First-principles data

Task: estimate the DFT (r2SCAN) result for MgCu2HfTe4 (I-42m) (-1% biaxial strain in the (001) plane) (remark: doubtful).
Answer: average high-frequency dielectric constant 8.716 and long-wavelength index of refraction (isotropic average) 2.952

Q: What does DFT (r2SCAN) give for HfTi3Si2C6 (P3m1) (+1.5% biaxial strain in the (0001) plane) (remark: doubtful)?
A: The average high-frequency dielectric constant is 13.22 and the long-wavelength index of refraction (isotropic average) is 3.636.

Q: What does DFT-PBEsol give for Ba4N2HI (R-3m) (+0.75% uniaxial strain along [0001]) (remark: doubtful)?
A: The average high-frequency dielectric constant is 6.601 and the long-wavelength index of refraction (isotropic average) is 2.569.

Q: What does PBEsol+D3(BJ) give for RbO2Cl (Cmcm)?
A: The average high-frequency dielectric constant is 2.705 and the long-wavelength index of refraction (isotropic average) is 1.645.

Task: estimate the r2SCAN+D3(BJ) result for Ca2V2O7 (P-1).
Answer: average high-frequency dielectric constant 3.774 and long-wavelength index of refraction (isotropic average) 1.943

Task: estimate the r2SCAN+D3(BJ)-ATM result for Mg6SO3Se2 (P1) (at 3 GPa).
Answer: average high-frequency dielectric constant 4.240 and long-wavelength index of refraction (isotropic average) 2.059

Task: estimate the DFT (LDA) result for elpasolite Cs2KScCl6 (Fm-3m).
Answer: average high-frequency dielectric constant 2.831, long-wavelength index of refraction (isotropic average) 1.683 and birefringence (n_e − n_o) 0.000

Task: estimate the DFT-PBEsol result for ScSbSe3 (P2_1/m) (remark: doubtful).
Answer: average high-frequency dielectric constant 13.57 and long-wavelength index of refraction (isotropic average) 3.684

Q: What does DFT-PBEsol give for AgHg2ScSe4 (I-42m) (remark: doubtful)?
A: The average high-frequency dielectric constant is 9.682 and the long-wavelength index of refraction (isotropic average) is 3.111.

Q: What does DFT-PBEsol give for Zn2AlBiO6 (R3) (remark: doubtful)?
A: The average high-frequency dielectric constant is 5.770 and the long-wavelength index of refraction (isotropic average) is 2.402.

Q: What does DFT (r2SCAN) give for Na2CdGeSe3S (Cm)?
A: The average high-frequency dielectric constant is 5.596 and the long-wavelength index of refraction (isotropic average) is 2.366.

Task: estimate the DFT-PBEsol result for FrRbK2OCl2 (I4mm) (remark: doubtful).
Answer: average high-frequency dielectric constant 2.833 and long-wavelength index of refraction (isotropic average) 1.683

Q: What does DFT-PBEsol give for SrMg5As4 (P-3m1) (remark: doubtful)?
A: The average high-frequency dielectric constant is 9.951, the average κ_L at room temperature is 2.404 W/m·K, the lattice thermal conductivity perpendicular to the c axis at room temperature is 2.342 W/m·K, the c-axis κ_lat at room temperature is 2.528 W/m·K, the average lattice thermal conductivity of the isotopically pure crystal at room temperature is 2.420 W/m·K and the long-wavelength index of refraction (isotropic average) is 3.155.

Task: estimate the DFT (r2SCAN) result for Sr2GaBiO6 (C2/m) (remark: doubtful).
Answer: average high-frequency dielectric constant 5.101 and long-wavelength index of refraction (isotropic average) 2.259

Q: What does PBEsol+D4 give for Ga2NP (P-4m2) (remark: doubtful)?
A: The average high-frequency dielectric constant is 9.550 and the long-wavelength index of refraction (isotropic average) is 3.090.

Q: What does r2SCAN+D3(BJ)-ATM give for Li2Al2Se3Te (C2)?
A: The average high-frequency dielectric constant is 4.865 and the long-wavelength index of refraction (isotropic average) is 2.206.

Q: What does DFT-PBEsol give for In2VAsO8 (Amm2)?
A: The average high-frequency dielectric constant is 3.971, the average κ_L at room temperature is 8.729 W/m·K, the average lattice thermal conductivity of the isotopically pure crystal at room temperature is 8.737 W/m·K and the long-wavelength index of refraction (isotropic average) is 1.993.

Q: What does DFT-PBEsol give for CdPb2HgSTe3 (Pm) (remark: doubtful)?
A: The average high-frequency dielectric constant is 11.47 and the long-wavelength index of refraction (isotropic average) is 3.387.

Task: estimate the DFT-PBEsol result for B2PAs (P-4m2) (remark: doubtful).
Answer: average high-frequency dielectric constant 9.693 and long-wavelength index of refraction (isotropic average) 3.113

Task: estimate the DFT-PBEsol result for ZrTi3N4O2 (Cm) (remark: doubtful).
Answer: average high-frequency dielectric constant 12.38 and long-wavelength index of refraction (isotropic average) 3.519

Q: What does DFT (r2SCAN) give for Na2CdSTe (Cm)?
A: The average high-frequency dielectric constant is 5.300 and the long-wavelength index of refraction (isotropic average) is 2.302.

Task: estimate the DFT (r2SCAN) result for NaKTl2Br4 (Cmmm).
Answer: average high-frequency dielectric constant 3.690 and long-wavelength index of refraction (isotropic average) 1.921

Q: What does DFT-PBEsol give for CsVN2 (Fd-3m) (remark: doubtful: two programs disagree under PBEsol)?
A: The average high-frequency dielectric constant is 15.82 and the long-wavelength index of refraction (isotropic average) is 3.978.

Q: What does DFT (r2SCAN) give for Cd2MgHg2ZnS6 (Cm) (-2% biaxial strain in the (001) plane) (remark: doubtful)?
A: The average high-frequency dielectric constant is 5.929 and the long-wavelength index of refraction (isotropic average) is 2.435.